DFT results

1T-NbS2 in P-3m1, Bi substituting for S, 1 in 18
functional: r2SCAN+rVV10
density of electronic states g(E) within roughly 0.4 eV on either side of the Fermi level: 0.457 states/eV per atom

Co3Zn2Ge2 in #166, Rh_{Co} (11-fold site), 1 in every 12 substituted
functional: DFT (PBEsol)
density of electronic states g(E) within roughly 0.4 eV on either side of the Fermi level: 0.679 states/eV per atom

CaLa3Se4 in #221
functional: r2SCAN+SOC
density of electronic states g(E) within roughly 0.4 eV on either side of the Fermi level: 0.511 states/eV per atom

CuMoO4-III, Cd_{Cu}, 1 in every 4 substituted
functional: DFT (PBEsol)
remark: not the ground state
density of electronic states g(E) within roughly 0.4 eV on either side of the Fermi level: 0.148 states/eV per atom
spin polarization near the Fermi level: -7.90 %
net spin magnetization integrated over the cell: 2.954 Bohr magnetons
maximum local spin moment: 0.589 Bohr magnetons

Sc2Rh5P2 in #123, B_{i}^{×}, cell size N_atoms = 36
functional: DFT (PBEsol)
density of electronic states g(E) within roughly 0.4 eV on either side of the Fermi level: 0.479 states/eV per atom

Hf2VC3 in #139, B_{C} (next to 2 Hf and 4 V), 1 in every 15 substituted
functional: r2SCAN+SOC
density of electronic states g(E) within roughly 0.4 eV on either side of the Fermi level: 0.316 states/eV per atom

IrCu8 in #139, C_{i}^{×}, cell size N_atoms = 27
functional: DFT (PBEsol)
density of electronic states g(E) within roughly 0.4 eV on either side of the Fermi level: 0.314 states/eV per atom

La9In3N2 in #164, La_{i}^{×}, cell size N_atoms = 28
functional: DFT (PBEsol)
density of electronic states g(E) within roughly 0.4 eV on either side of the Fermi level: 0.921 states/eV per atom